First-principles data

- Ti4CoAlN2 (titanium cobalt aluminum nitride) (P-6m2): DFT (PBEsol) mean density of states in a window of roughly ±0.2 eV centred on E_F 0.726 states/eV per atom
- ZrMoN2 (zirconium molybdenum nitride) (P-6m2), (0001)-plane biaxial strain: +1.5%, cell clamped out of plane: DFT (PBEsol) mean density of states in a window of roughly ±0.2 eV centred on E_F 0.259 states/eV per atom, mean magnitude of the group velocity on the Fermi surface 2.341 10⁵ m/s, strain energy 9.629 meV per atom, average of the two in-plane principal stresses (tension taken as positive) 9.741 GPa
- PdCuIn4 (I422): DFT (PBE) (remark: doubtful: the k-mesh, or the interpolation on it, may be too coarse) mean density of states in a window of roughly ±0.2 eV centred on E_F 0.384 states/eV per atom
- Li2AgAl (Fm-3m): vdW-DF2 mean density of states in a window of roughly ±0.2 eV centred on E_F 0.338 states/eV per atom, mean magnitude of the group velocity on the Fermi surface 10.02 10⁵ m/s, Voigt–Reuss–Hill shear modulus 17.09 GPa, Hill-averaged Young's modulus 44.73 GPa, elastic constant C11 42.72 GPa, elastic constant C12 36.96 GPa
- SrRu2As2 (strontium ruthenium arsenide) (I4/mmm): optB88-vdW mean density of states in a window of roughly ±0.2 eV centred on E_F 0.375 states/eV per atom
- CGeSn2 (P-4m2): rev-vdW-DF2 mean density of states in a window of roughly ±0.2 eV centred on E_F 0.147 states/eV per atom
- La2Au3Sb (lanthanum gold antimonide) (Pmm2): DFT (PBE) mean density of states in a window of roughly ±0.2 eV centred on E_F 0.535 states/eV per atom
- Mn2FeNi3 intermetallic (Pmmm), [010], [100] shear strain component = +6.75%: RPBE mean density of states in a window of roughly ±0.2 eV centred on E_F 0.748 states/eV per atom, degree of spin polarisation around E_F -35.61 %, maximum atom-resolved spin moment 3.298 Bohr magnetons
- Ti3Ta2Cu5 intermetallic (P3m1): DFT (PBEsol) mean density of states in a window of roughly ±0.2 eV centred on E_F 0.960 states/eV per atom
- NaCl-type AsZr: SCAN mean density of states in a window of roughly ±0.2 eV centred on E_F 0.485 states/eV per atom, mean magnitude of the group velocity on the Fermi surface 7.617 10⁵ m/s
- TaW4C5 (P-6m2): DFT (PBEsol) mean density of states in a window of roughly ±0.2 eV centred on E_F 0.264 states/eV per atom
- TaSTe (P-6m2): DFT (r2SCAN) mean density of states in a window of roughly ±0.2 eV centred on E_F 1.069 states/eV per atom